DFT results

Al4PAs2Sb in #160, (11-20) surface, film 4.1 angstroms in thickness by PBEsol => mean distance to the nearest neighbour 2.398 Å, distance between the film's outermost nuclei 3.048 Å, shortest distance between two atoms 2.299 Å
Pt2GeSi in #11, (010) surface, film 5.5 angstroms in thickness by PBE => mean distance to the nearest neighbour 2.423 Å, distance between the film's outermost nuclei 3.869 Å, shortest distance between two atoms 2.376 Å
beta-MoB2 in #166, (11-20) surface, film 4.5 angstroms in thickness by PBE => mean distance to the nearest neighbour 1.889 Å, distance between the film's outermost nuclei 3.103 Å, shortest distance between two atoms 1.659 Å
TaNbB2 in #38, (010) surface, film 8.2 angstroms in thickness by PBEsol => mean distance to the nearest neighbour 2.073 Å, distance between the film's outermost nuclei 6.400 Å, shortest distance between two atoms 1.788 Å
TaWN2 in #156, (11-20) surface, film 7.6 angstroms in thickness by PBEsol => mean distance to the nearest neighbour 1.979 Å, distance between the film's outermost nuclei 6.622 Å, shortest distance between two atoms 1.911 Å
In3P2As in P3m1, (11-20) surface, 10.5 Å film by PBEsol => mean distance to the nearest neighbour 2.545 Å, distance between the film's outermost nuclei 9.147 Å, shortest distance between two atoms 2.506 Å
CsSeO4 in #141, (001) surface, film 7.3 angstroms in thickness by PBEsol => mean distance to the nearest neighbour 1.887 Å, distance between the film's outermost nuclei 5.287 Å, shortest distance between two atoms 1.657 Å
Mo2SSe2Te in #11, isolated sheet, 2 ML by r2SCAN+D3(BJ) => mean distance to the nearest neighbour 2.492 Å, height between the outermost atoms 10.45 Å, mean spacing of the layers 7.039 Å
Sn3SSe5 in Cm, sheet, 4 layers by r2SCAN+D3(BJ) => mean distance to the nearest neighbour 2.664 Å, height between the outermost atoms 21.81 Å, mean spacing of the layers 6.206 Å
CuAl2-type Zr2Ni, (101) surface, film 10.2 angstroms in thickness by PBE => mean distance to the nearest neighbour 2.639 Å, distance between the film's outermost nuclei 8.664 Å, shortest distance between two atoms 2.546 Å
Bi5SbTe8Se, isolated sheet by r2SCAN => mean distance to the nearest neighbour 3.030 Å, height between the outermost atoms 7.592 Å, lattice constant a 4.358 Å, lattice constant b 22.65 Å, mean distance from Te to its 3 nearest neighbours 3.122 Å, mean distance from Se to its 3 nearest neighbours 2.855 Å
ZrTiNbN3 in Imm2, (010) surface, 4.4 Å film by PBE => mean distance to the nearest neighbour 2.158 Å, distance between the film's outermost nuclei 2.578 Å, shortest distance between two atoms 2.150 Å
anti-CdI2-type Ti2O in P-3m1, (10-10) surface, 10.3 Å film by PBE => mean distance to the nearest neighbour 2.079 Å, distance between the film's outermost nuclei 9.023 Å, shortest distance between two atoms 2.000 Å
ZrN in #194, (10-10) surface, film 8.2 angstroms in thickness by PBEsol => mean distance to the nearest neighbour 2.229 Å, distance between the film's outermost nuclei 6.696 Å, shortest distance between two atoms 2.169 Å
PbCdTe2 in #166, (11-20) surface, film 4.4 angstroms in thickness by PBEsol => mean distance to the nearest neighbour 2.833 Å, distance between the film's outermost nuclei 2.465 Å, shortest distance between two atoms 2.786 Å
NiAl, (110) slab, ≈12 Å thick, Al → Si substitution at the outermost Al sites by PBE => mean distance to the nearest neighbour 2.461 Å, height between the outermost atoms 10.12 Å, distance from a replaced site to the nearest atom of the rest of the film 2.414 Å
Cu2Sb-type MnAlGe in P4/nmm, (100) surface, 3.9 Å film by PBE => mean distance to the nearest neighbour 2.555 Å, distance between the film's outermost nuclei 2.647 Å, shortest distance between two atoms 2.549 Å
zircon-type HfSiO4, (110) surface, film 4.6 angstroms in thickness by LDA => mean distance to the nearest neighbour 1.715 Å, distance between the film's outermost nuclei 4.183 Å, shortest distance between two atoms 1.629 Å
IrTe2 in #12, (100) surface, film 10.0 angstroms in thickness by PBEsol => mean distance to the nearest neighbour 2.578 Å, distance between the film's outermost nuclei 8.453 Å, shortest distance between two atoms 2.525 Å
wurtzite InP in P63mc, (11-20) surface, 6.2 Å film by r2SCAN => mean distance to the nearest neighbour 2.525 Å, distance between the film's outermost nuclei 4.561 Å, shortest distance between two atoms 2.496 Å
InAlAsSb in #160, (11-20) surface, film 7.9 angstroms in thickness by PBE => mean distance to the nearest neighbour 2.673 Å, distance between the film's outermost nuclei 6.186 Å, shortest distance between two atoms 2.475 Å
Ga3InN4 in #8, (010) surface, film 8.3 angstroms in thickness by PBE => mean distance to the nearest neighbour 1.947 Å, distance between the film's outermost nuclei 6.945 Å, shortest distance between two atoms 1.857 Å
NbSiC2 in #160, (11-20) surface, film 9.6 angstroms in thickness by r2SCAN => mean distance to the nearest neighbour 1.907 Å, distance between the film's outermost nuclei 8.152 Å, shortest distance between two atoms 1.802 Å
Ta2NbC3 in #71, (010) surface, film 4.5 angstroms in thickness by PBE => mean distance to the nearest neighbour 2.148 Å, distance between the film's outermost nuclei 2.290 Å, shortest distance between two atoms 2.132 Å
MoCrB2 in #109, (110) surface, film 4.3 angstroms in thickness by PBE (remark: doubtful) => mean distance to the nearest neighbour 1.965 Å, distance between the film's outermost nuclei 2.693 Å, shortest distance between two atoms 1.730 Å
half-Heusler ZrCoBi, (110) surface, film 10.9 angstroms in thickness by PBEsol => mean distance to the nearest neighbour 2.564 Å, distance between the film's outermost nuclei 9.174 Å, shortest distance between two atoms 2.403 Å
RuIr in #187, (11-20) surface, film 5.4 angstroms in thickness by PBEsol => mean distance to the nearest neighbour 2.555 Å, distance between the film's outermost nuclei 3.827 Å, shortest distance between two atoms 2.546 Å
C11b WSi2, (110) surface, film 15.9 angstroms in thickness by PBEsol => mean distance to the nearest neighbour 2.548 Å, distance between the film's outermost nuclei 13.66 Å, shortest distance between two atoms 2.490 Å
Li9Bi2Sb in #71, (001) surface, film 7.0 angstroms in thickness by r2SCAN => mean distance to the nearest neighbour 2.742 Å, distance between the film's outermost nuclei 4.872 Å, shortest distance between two atoms 2.659 Å
ThCr2Si2-type BaRu2As2, (101) surface, film 11.9 angstroms in thickness by PBE => mean distance to the nearest neighbour 2.623 Å, distance between the film's outermost nuclei 10.75 Å, shortest distance between two atoms 2.390 Å
LaRu2P2 in #139, (101) surface, film 7.5 angstroms in thickness by PBEsol => mean distance to the nearest neighbour 2.459 Å, distance between the film's outermost nuclei 6.415 Å, shortest distance between two atoms 2.265 Å
TaVO5 in #11, (010) surface, film 5.6 angstroms in thickness by PBEsol => mean distance to the nearest neighbour 1.776 Å, distance between the film's outermost nuclei 5.500 Å, shortest distance between two atoms 1.586 Å